1. calcium chromium oxide CaCrO3 (P-1): r²SCAN+SOC anisotropy constant K 0.15 MJ/m³, magnetocrystalline anisotropy energy 0.054 meV per magnetic atom, μ₀H_a 0.93 T, magnetic hardness parameter κ 1.08, upper limit of the energy product 32 kJ/m³, spin part of the magnetisation 0.40 T